Calculated properties

amorphous 2:1:1 indium-gallium-zinc oxide, Zn atom (bonded to 4 O; 3.91 Å from the defect) at an O vacancy (charge 0; the missing O was bonded to 1 In and 2 Ga; nearest metals In at 1.6 Å, Ga at 1.7 Å, Ga at 2.2 Å, Zn at 3.4 Å and Zn at 3.5 Å) by LAK on r2SCAN geometries (remark: such values missed their lab check; a learned potential made the glass) -> ⁶⁷Zn quadrupolar coupling constant C_Q -19.1 MHz
adsorbate-free Ru(0001), band of the antisymmetric C-H stretch of CH3 bonded to three Ru (2 modes per cell) at the reacting site after the step NMe2* → NMe* + CH3* (earlier: NMe2 is adsorbed alone), slab model with a cell area of 1.0 nm² by r2SCAN+rVV10 (remark: such values missed their lab check in r2SCAN+rVV10; the product may have lower forms) -> ω$_{harm}$ (intensity-weighted mean) 2843 cm^-1, anharmonic wavenumber estimated from a Morse potential 2697 cm^-1, ω$_{harm}$ (D in place of H) 2098 cm^-1
amorphous In-Zn oxide (In:Zn = 2:1), Zn atom (bonded to 4 O; to 5 O without the defect; 3.71 Å from the defect) at an O vacancy holding one H (charge +1; as H on metal; the missing O was bonded to 4 In; nearest metals In at 2.1 Å, In at 2.2 Å, In at 2.4 Å, In at 2.8 Å and Zn at 3.7 Å) by r2SCAN (remark: such values missed their lab check; a learned potential made the glass; the structure isn't a minimum in HSE06) -> ⁶⁷Zn quadrupolar coupling constant C_Q 30.7 MHz, electric field gradient asymmetry parameter 0.26
monoclinic HfO2 in P21/c, Ti on Hf's site next to Zr on Hf's site, charge -1, spin 1/2, about C1 symmetry, nucleus: Hf with 7 O at 2.05 to 2.25 Å, 3.41 Å from the atom with the most spin by HSE06 -> spin-up minus spin-down electron count in the atom's Voronoi cell 0.003 electrons, d-orbital spin population in the atom's PAW sphere 0.002 electrons
wet-etch step in which aqueous OH⁻ with N(CH$_{3}$)$_{4}$⁺ cleaves the Ge-Ge bond of GeH(GeH$_{3}$)(OH)-GeH$_{3}$ (cluster model of Ge), 1 M pre-complexed etchant, +3 explicit H2O, associative route by ωB97M-V/SMD//B3LYP-D4 (remark: this method missed its lab check; ωB97M-V's barriers for Ge and SiGe are far above those from measured etch rates) -> Δ‡G at 25 °C (greatest increase from the reactants or any preceding local minimum) 67.1 kJ/mol, log10 of the per-bond transition state theory rate in s⁻¹ at 25 °C with 1 M preformed etchant complex 1.0
amorphous 1:3:6 indium-gallium-zinc oxide, Zn atom (bonded to 4 O; 3.54 Å from the defect) at an O vacancy holding one H (charge -1; as H on metal; the missing O was bonded to 1 In, 1 Ga and 2 Zn; nearest metals Zn at 1.9 Å, Zn at 2.0 Å, Ga at 2.0 Å, In at 2.2 Å and Zn at 2.8 Å) by HSE06 on r2SCAN geometries (remark: such values missed their lab check; a learned potential made the glass; it may ionize in a larger cell; metals trap two of the electrons, and in HSE06 such forms are almost never as stable as charge +1) -> ⁶⁷Zn quadrupolar coupling constant C_Q 12.5 MHz
α-cristobalite SiO$_{2}$(101) surface with 4.9 single silanol groups per nm², band of the bend of SH bonded to Mo (one mode per cell) at the reacting site after the step O-MoCl4* + H2S → O-MoCl3(SH)* + HCl (earlier: MoCl5 binds at O-H and loses Cl as HCl), slab model with a cell area of 1.6 nm² by rev-vdW-DF2 (remark: such values missed their lab check in r2SCAN+rVV10; the product may have lower forms) -> harmonic normal-mode frequency 701 cm^-1
coherent epitaxial film of Al$_{0.25}$Ga$_{0.75}$As on the (001) surface of GaAs, Ga atom (bonded to 1 Ga at 2.37 Å and 3 As at 2.48 to 2.50 Å; bonded to the added Ga; 6.3 Å into the Al0.25Ga0.75As from the interface) at Ga on As's site (charge -2; 5.0 Å into the Al0.25Ga0.75As from the interface) in a stack by PBEsol ΔSCF on HSE06 geometries (remark: atoms' shifts narrowly missed their lab check; one small model of the interface; the alloy is an ordered stand-in) -> Ga 2p core-level shift (CLS) referenced to the same atom in the defect-free cell -1.06 eV, initial-state term of ΔE$_{B}$(Ga 2p) relative to the same atom in the defect-free model -1.00 eV, final-state (screening) contribution to the Ga 2p binding energy shift relative to the same atom in the defect-free structure -0.06 eV
hydroxylated m-ZrO$_{2}$($\bar{1}$11) at a bridging OH coverage of 4.5 nm⁻², C atom (bonded to 3 H and N; C-N 1.45 Å; one of 9 alike) of intact adsorbed Ta(NMe2)5, coverage 0.75 × 10¹⁴ cm⁻² by HSE06 ΔSCF on r2SCAN+rVV10 geometries (remark: not checked against measurements; at best metastable, as a reacted form is lower; a bond of the surface opens) -> core-level C 1s binding-energy shift relative to C bonded to 3 H and N in gaseous Ta(NMe2)5 -1.12 eV
NO adsorbed on Mo(110) precovered with 1.7 C6H6 per nm², 1.75 nm² cell by rev-vdW-DF2 -> minimum adsorbate–surface N–Mo distance 1.99 Å, minimum adsorbate–surface O–Mo distance 2.07 Å, d(N–O) in the adsorbate 1.47 Å
third transition state in the aqueous cleavage of the Si-C bond of SiF3-CH=CH2 (a cluster model of a low-k film, as made or after a plasma) by HF2⁻, 3 further explicit waters, etchant at 1 mol/L, associative path; at this point: Si-C breaks and H transfer by B3LYP-D4/C-PCM -> Si–C(leaving group) distance 2.107 Å, magnitude of the imaginary frequency ν‡ 1201 cm^-1
MgO in No. 225, vacancy-mediated N diffusion on the O sublattice, path: the lowest for long-range travel, charge -1 by r2SCAN (remark: a rival form or path lies close; a doubtful electronic state; not checked against measurements) -> migration barrier at a hydrostatic volumetric strain of -1.5% 5.374 eV, migration barrier at a hydrostatic volumetric strain of +1.5% 5.091 eV, E$_{m}$ at -2% biaxial (001) in-plane strain, most favourable orientation 5.349 eV, E$_{m}$ at +2% biaxial (001) in-plane strain, most favourable orientation 4.773 eV, diffusion barrier for the most favourable orientation under uniaxial [110] loading, strain -1% 5.253 eV, diffusion barrier for the most favourable orientation under uniaxial [110] loading, strain +1% 5.027 eV
I-covered Rh(100) at a coverage of 7.0 I atoms/nm², starting from the clean surface, in-plane supercell area: 1.15 nm2 by r2SCAN+rVV10 (remark: its electronic state is in doubt; r2SCAN+rVV10's magnetism here may be an artefact) -> mean Bader charge before modification of surface Rh bonded to 2 I of the added atoms -0.04 e, post-modification mean Bader charge of surface Rh bound to 2 added I 0.02 e, mean Rh–Rh back-bond length before modification, for back bonds that stay intact, surface Rh bonded to 2 of the added I 2.650 Å, mean bond distance from surface Rh carrying 2 added I to its back-bonded Rh neighbors, intact bonds, after modification 2.672 Å
bare β-Si3N4(10-10), Cl atom (bonded to Hf; one of 2 alike) of intact adsorbed HfCl4, coverage 0.76 per nm² by PBEsol ΔSCF on r2SCAN+rVV10 geometries (remark: not checked against measurements; partly dissociated, with a bond stretched by over 18%; at best metastable, as a reacted form is lower) -> Cl 2p3/2 binding energy shift relative to Cl bonded to Hf in gas-phase HfCl$_{4}$ -1.03 eV
glassy MgAl$_{2}$O$_{4}$, reaction Al-O + HF → Al-F + H-O of one molecule with one Al-O bond, at one 1.84 Å bond chosen for a low-energy saddle point, where the Al under attack has 5 O neighbours and the leaving O has 2 Al and 1 Mg, its other bonds lying at 94° and 141° to this one by rev-vdW-DF2 on r2SCAN+rVV10 geometries (remark: the same calculation in r2SCAN+rVV10 missed its lab check on reaction energies; a learned potential made the glass; other bonds change too; the search is unsure in glasses with a metal; the attacked bond doesn't fully break) -> ΔE$_{r}$ with respect to the isolated gas molecule and the empty glass host (exothermic if < 0) -1.19 eV
an N vacancy near the interface of Al2SiO5 on GaN(0001), 4.1 Å into the GaN from interface 1, the Ga face, (0001), of GaN against Al2SiO5, at a site bonded to 4 Ga by HSE06 (remark: one site in one model) -> total spin moment in charge state +2 1 μ_B, minimum gallium–gallium separation across the vacancy in the +2 charge state 3.44 Å, maximum Hirshfeld spin moment on a single atom (Ga), charge state +2 0.17 μ_B